We ran PBEsol at r²SCAN's lattice on a defect pair of B incorporated on the Ga sublattice and an As-on-Ga antisite defect (B_Ga–As_Ga) in zincblende GaAs (F-43m) (defect charge 0, Cs point symmetry) and found that its average B–As bond length (4 bonds of the defect B, 64-site supercell, single k-point) is 2.138 Å.